First-principles data

Formula; Symmetry; Case; Theory; Remark; Result
gas-phase reaction Ni(CH2CHCH2)Cp → NiCp + CH2CHCH2; -; -; RPBE//PBE0-D3(BJ); not checked against measurements; 298 K enthalpy of reaction 299.6 kJ mol⁻¹
layer of (100)-oriented o-Hf0.5Zr0.5O2 with an amorphous SiO2 underlayer; -; "O atom (bonded to 1 Si at 1.65 Å, 1 Hf at 2.22 Å and 1 Zr at 2.30 Å; 3.8 Å from the defect's centre; at the interface) at an O vacancy (charge +2; 0.4 Å into the orthorhombic Hf0.5Zr0.5O2 from the interface) in a stack"; r²SCAN ΔSCF on HSE06 geometries; "atoms' shifts narrowly missed their lab check; one small model of the interface; the alloy is an ordered stand-in; atoms move off their sites"; O 1s chemical shift relative to the same atom in the absence of the defect 1.03 eV
cubic TiC; Fm-3m; Ag_i migration; PBEsol on r²SCAN geometries; not checked against measurements; "migration energy for three-dimensional diffusion 4.10 eV; solution energy at the highest saddle point, relative to bulk Ag 11.62 eV; true interstitial energy above the ground-state configuration on a host lattice site 3.54 eV; Em for the direct interstitial mechanism, solute never residing on a host site 0.85 eV"
Cl-terminated m-HfO2(-111) (9.2 Cl nm⁻²); -; reaction Hf* + Cl* + Hacac(g) → Hf(acac)* + HCl(g) at a top Hf atom (originally bonded to 4 O and 3 Cl), A = 1.31 nm² per surface cell; ωB97M-V//r²SCAN+rVV10; "not checked against measurements; includes the strain of a crowded layer; may include a rearrangement of the surface"; reaction energy ΔE for taking up the ligand -1.07 eV
gaseous HfClBr2⁻; -; anion of: dibromochlorohafnium; ωB97M-V//ωB97X-D3(BJ); -; ground-state multiplicity 1
a 2-atom Ru cluster on bare IrO2(110); -; lowest form found, unreacted with the surface; r²SCAN+rVV10; "this method missed its lab check; may include a change of the surface itself; the thin slab distorts"; "energy released per atom when isolated adatoms aggregate into the cluster (positive if exothermic) 0.77 eV; adatom detachment energy (one atom, final state an isolated adatom) 1.54 eV"
(Lu, H) co-doped anatase TiO2 (1 Lu_Ti + 1 H_i in 8 f.u.); -; minimum-energy configuration among those examined, no residual stress, sp. gr. Cm; GGA-PBEsol; not checked against measurements; "lowest Γ-point optical phonon frequency (25-atom cell, no LO-TO splitting) 51 cm⁻¹; highest optical phonon frequency at q = 0 (25-atom cell, no non-analytical correction) 3409 cm⁻¹"
gas-phase dissociative ionization e⁻ + Rh(acac)3 → Rh(acac)2⁺ + acac + 2 e⁻; -; acac: acetylacetonato; r²SCAN-D4//ωB97X-D3(BJ); "not checked against measurements; a ground state's spin is unsure"; reaction threshold energy from thermochemistry at 0 K 10.33 eV
intermediate 2 of the SiH2F-GeH3 + HF2⁻ reaction in water (Si–Ge scission, cluster model of SiGe); -; "3 further explicit waters, etchant at 1 mol/L, associative path; at this point: with the bond broken and a new group on the center"; B3LYP-D4/C-PCM; -; internuclear distance of the scissile Si–Ge bond to the leaving group 3.686 angstrom
wurtzite ZnO; P63mc; Sn on Zn's site next to interstitial H, charge +1, Cs symmetry, local vibrational mode: the 3rd highest of 4, a bend or wag of H across its bond to O; r²SCAN; -; "proportion of the vibrational mode's kinetic energy localised on the hydrogen of the defect 0.90; modal KE fraction (O neighbour, 0.97 Å from defect H) 0.06; angle of the mode eigenvector to the crystallographic c axis at the defect's hydrogen atom 89 deg"
Si(100)-(2×1):H with H–Si–Si–H dimers; -; "surface Si atom (bonded to H and 2 Si, and to Sn of the adsorbate; 0.1 Å above the adsorbate-free surface's top heavy atom) beside reacted Sn(NMe2)4 (split into C6H18N3Sn (on Si) and C2H6N (on Si)), θ = 0.85 nm⁻²"; r²SCAN on r²SCAN+rVV10 geometries; other products may be lower; "ground-state QTAIM charge of Si 0.48 e; final-state partial charge on Si from Bader analysis, including the charge of the core hole -0.58 e"
gaseous SbO2⁺; -; triplet, cation of: antimony dioxide; PBE0-D3(BJ)//ωB97X-D3(BJ); "the singlet is spin-contaminated, so the true gap is probably about twice this; a ground state's spin is unsure"; singlet–triplet electronic energy gap (ES − ET) 0.07 eV
reaction of surface-bound Mo(NH)I2 with one hydrogen adatom that leaves Mo(NH)I and HI adsorbed on the Mo/N-terminated (001) face of beta-phase Mo2N; -; -; harmonic transition-state theory on r²SCAN+rVV10//rev-vdW-DF2; "the same calculation in rev-vdW-DF2 missed its lab check on barriers; the program warned about an electronic state; only an estimate, as no saddle converged"; "log10 of the forward rate constant in site⁻¹ s⁻¹ at 200 °C and unit coverages -11.2; log10 of the forward rate constant in site⁻¹ s⁻¹ at 300 °C and unit coverages -6.9; log10 of the forward rate constant in site⁻¹ s⁻¹ at 400 °C and unit coverages -3.9; log10 kb (s⁻¹ per site, unit coverages) at 300 °C 10.4"
CrB-type NbB; Cmcm; axes c < a < b; RPBE + Boltzmann transport with electron-phonon scattering; the same calculation in r2SCAN missed its lab check; "a-axis phonon-limited resistivity at 295 K 13.1 μΩ-cm; b-axis phonon-limited resistivity at 295 K 9.16 μΩ-cm; electron-phonon resistivity at 295 K along [001] 8.57 μΩ-cm; phonon-limited resistivity 3/Tr(σ) at 295 K 9.92 μΩ-cm; carrier mean free path of the electrons at 295 K, as the ρλ product over the electron-phonon resistivity 14.5 nm"
tetragonal (P42/nmc) ZrO2 with Sc on 6.25% of the cation sites and compensating vacancies on 1.56% of the O sites; -; stress-free, one quasi-random Zr30Sc2O63 cell; r²SCAN; not checked against measurements; mean electronic dielectric constant 5.04
In-Ga-Zn oxide (amorphous, 1:2:1 metal atomic ratio); -; "O atom (bonded to 1 In, 1 Ga and 2 Zn; 2.80 Å from the defect) at an O vacancy holding one H (charge -1; as H on metal; the missing O was bonded to 1 In, 1 Ga and 1 Zn; nearest metals In at 2.0 Å, Zn at 2.1 Å, Ga at 2.6 Å, Ga at 3.2 Å and Zn at 3.5 Å)"; HSE06 on r²SCAN geometries; "such values missed their lab check; a learned potential made the glass; metals trap two of the electrons, and in HSE06 such forms are almost never as stable as charge +1; includes a lasting rearrangement of the glass"; ¹⁷O quadrupole coupling constant (C_Q) 3.57 MHz
bare tungsten(110); -; "reaction HfCp(NMe2)3 → C11H22HfN3* + H* (by C-H scission; HfCp(NMe2)3 = (cyclopentadienyl)tris(dimethylamido)hafnium) at a full inhibitor layer of trimethylamine (bound by NMe3 → C3H8N* + ½ H2; 3.4 per nm²), 1.48 nm² periodic slab, gas held at 10 Pa"; transition-state theory on r²SCAN+rVV10; "not checked against measurements; a product has no bond to the surface, and might desorb; the inhibitors move aside, over an unknown barrier; with estimated vibrations"; log kb (base 10, backward reaction, s⁻¹) at 250 °C 9.8
an isolated pair of neutral N and Mn atoms; -; lowest electronic state found, head-on collision, by centre-of-mass energy; scalar-relativistic CCSD(T); not checked against measurements; "apsis of the collision at 1 eV 1.287 angstrom; apsis of the collision at 3 eV 1.213 angstrom; apsis of the collision at 10 eV 1.076 angstrom; apsis of the collision at 30 eV 0.907 angstrom; apsis of the collision at 100 eV 0.710 angstrom; apsis of the collision at 300 eV 0.539 angstrom"
RuSi; Pm-3m; interstitial Cl, under 1 bar each of HCl and H2, if no compound forms; r²SCAN; "not checked against measurements; the small cell strains the interstitial, raising its energy"; "log10 of the equilibrium concentration of dissolved Cl in atoms per host atom at 100 °C -137.9; log10 of the equilibrium concentration of dissolved Cl in atoms per host atom at 400 °C -78.7; log10 of the equilibrium concentration of dissolved Cl in atoms per host atom at 800 °C -51.1"
self-trapped holes (a peroxide at charge +2) in amorphous In-Ga-Zn oxide (In:Ga:Zn = 2:1:1); -; on atoms within a few Å of an O site at the top of the valence band, originally bonded to Zn at 1.92 Å, In at 2.06 Å, In at 2.13 Å, Fermi level at the conduction band minimum, against the perfect film; HSE; "a learned potential made the glass; not checked against measurements, and a related check on crystals missed; a single hole may be bound too weakly; one site in one model"; E^f (q = +1) 1.69 eV
3C-SiC; -; N_i, 3C polytype, charge +2, C2v symmetry, atom: the defect's N, with 1 C and 2 Si as neighbours; r²SCAN; -; "single-atom spring constant k_max along the stiffest direction with all other atoms clamped 61.7 eV/Å²; middle eigenvalue of the on-site force-constant matrix with all other atoms held fixed 19.3 eV/Å²; minimum principal value of the onsite force-constant tensor Φii (all other atoms clamped) 6.16 eV/Å²"
amorphous Ga2O3; -; "O atom (neighbours Ga at 1.87 Å (which has 4 O), Ga at 1.88 Å (5 O), Ga at 1.89 Å (4 O); 2.4 Å from the defect) at an O vacancy (charge 0; the missing O was bonded to 4 Ga; nearest metals Ga at 1.5 Å, Ga at 1.8 Å, Ga at 2.3 Å, Ga at 2.3 Å and Ga at 3.4 Å)"; r²SCAN; "not checked against measurements; a learned potential made the glass; with the core hole its sign may differ"; "initial-state O 1s binding energy relative to the average for oxygen in the defect-free film 0.46 eV; initial-state oxygen 1s core-electron binding energy minus that of the same atom without the defect 0.67 eV"
bare cobalt(0001); -; "reaction Ru(EtCp)(NC4H4) → C11H12NRu* + H* (by C-H scission; Ru(EtCp)(NC4H4) = (ethylcyclopentadienyl)(pyrrolyl)ruthenium), 0.84 nm² periodic slab, gas held at 10 Pa"; transition-state theory on rev-vdW-DF2//r²SCAN+rVV10; "this method missed its lab check on sticking probabilities; a higher saddle may lie on the way; assumes that the H is carried off; crowded by its periodic images; the adsorbed molecule has a nearly broken bond; with estimated vibrations"; "log10 of the net rate per site in s⁻¹ at 150 °C, for this reaction in the absence of competing ones -1.8; log10 of the net rate per site in s⁻¹ at 250 °C, for this reaction in the absence of competing ones 1.2; log10 of the net rate per site in s⁻¹ at 350 °C, for this reaction in the absence of competing ones 3.2; log10 of the net rate per site in s⁻¹ at 450 °C, for this reaction in the absence of competing ones 4.0"
reaction AcOH(g) + e⁻ → HOCO⁺(g) + CH3⁻(g) + e⁻; -; parent molecule: acetic acid; PBE0-D3(BJ)//ωB97X-D3(BJ); not checked against measurements; reaction threshold energy from thermochemistry at 0 K 12.15 eV